DFT results

r2SCAN+SOC gives RhCu3 (P-6m2) a density of states within about 0.2 eV of the Fermi energy of 0.673 states/eV per atom and a mean Fermi speed of 4.520 10⁵ m/s.
r²SCAN gives LaN2 (C2/c) a mean atomic volume of 14.7 A^3/atom.
r2SCAN+SOC gives ordered Cu3Al0.5Ga0.5 (P-6m2) a theoretical energy band gap of 0.00 eV.
PET-MAD-S 1.6+D3(BJ) (machine-learned potential) gives AlGa3P4 (P3m1) (+5.4% shear strain between [0001] and [1-100]) (remark: without LO-TO splitting) an ω_max(Γ) of 459 cm⁻¹.
r²SCAN gives ordered CuZn0.5Cd0.5VO4 (C2/m) (+4.5% biaxial strain in the (001) plane, other dimensions held) a minimum distance from Zn to its nearest neighbors of 2.174 Å and a longest center-to-vertex distance in the Zn coordination polyhedron of 2.220 Å.
WC predicts that Zr2TiGa (P4/mmm) (on the lattice of Zr2TiSn) (remark: doubtful) has a mean Fermi speed of 2.404 10⁵ m/s.
HSE06+D3 gives TeCl3 (Cm) (at 2 GPa) a mean atomic volume of 27.1 A^3/atom.
MS2 gives ordered CaAuP0.5Sb0.5 (P3m1) (at 2 GPa) a density of states within about 0.2 eV of the Fermi energy of 0.134 states/eV per atom.